Simulation summary

Within r²SCAN, Ta₂Al₃C₄ in P6₃/mmc (same cell size and shape as Zr₂Al₃C₄) is found to have a calculated band gap of 0.00 eV.
La₂S₂Te in I4/mmm was studied in PBE+D3, where its electron effective mass equals 0.39 m_e.